Formula	Space group	Method	Result
monoclinic Zn3Cu2Sc2	C2/m	r²SCAN	field gradient Vzz (Sc) 0.62 ×10²¹ V/m²; field gradient's asymmetry (Sc) 0.07; quadrupole coupling size (Sc) 3.29 MHz; highest NQR line (Sc) 0.704 MHz; field gradient Vzz (Cu) 3.52 ×10²¹ V/m²; field gradient's asymmetry (Cu) 0.64
monoclinic V6SrO11	P2_1/m	r²SCAN+U	field gradient Vzz (Sr) -6.00 ×10²¹ V/m²; field gradient's asymmetry (Sr) 0.10; quadrupole coupling size (Sr) 44.3 MHz; highest NQR line (Sr) 7.37 MHz
Hf2Co3Si4	Cmce	r²SCAN	field gradient Vzz (Hf) -16.7 ×10²¹ V/m²; field gradient's asymmetry (Hf) 0.93; quadrupole coupling size (Hf) 1362 MHz; highest NQR line (Hf) 265 MHz
orthorhombic Pt2Sc3La	Pmc2_1	r²SCAN	field gradient Vzz (La) 10.6 ×10²¹ V/m²; field gradient's asymmetry (La) 0.11; quadrupole coupling size (La) 53.0 MHz; highest NQR line (La) 11.3 MHz
Cs2Li2ZnF6	R-3m	r²SCAN	field gradient Vzz (Cs) 6.28 ×10²¹ V/m²; field gradient's asymmetry (Cs) 0.00; quadrupole coupling size (Cs) 0.521 MHz; highest NQR line (Cs) 0.112 MHz; field gradient Vzz (Li) 0.46 ×10²¹ V/m²; field gradient's asymmetry (Li) 0.00
monoclinic PaSc2Tl3S6	C2/m	r²SCAN+rVV10	field gradient Vzz (Sc) 0.57 ×10²¹ V/m²; field gradient's asymmetry (Sc) 0.03; quadrupole coupling size (Sc) 3.04 MHz; highest NQR line (Sc) 0.652 MHz
triclinic Ba3Nb2O18P4	P-1	r²SCAN	field gradient Vzz (Nb) 4.78 ×10²¹ V/m²; field gradient's asymmetry (Nb) 0.81; quadrupole coupling size (Nb) 37.0 MHz; highest NQR line (Nb) 5.83 MHz
monoclinic VGaI4	P2/m	r²SCAN+U+rVV10	field gradient Vzz (Ga) -0.65 ×10²¹ V/m²; field gradient's asymmetry (Ga) 0.50; quadrupole coupling size (Ga) 2.70 MHz; highest NQR line (Ga) 1.40 MHz; field gradient Vzz (V) 0.43 ×10²¹ V/m²; field gradient's asymmetry (V) 0.36